DFT results

MgSe8Zn7 (space group F-43m), Sc_Mg, ordered alloy by r2SCAN -> nearest-neighbor Sc-Se distance (charge state +1) 2.58 Å, Sc off-site displacement, q = +1 0.02 Å, nearest-neighbor Sc-Se distance (charge state 0) 2.62 Å, Sc off-site displacement, q = 0 0.01 Å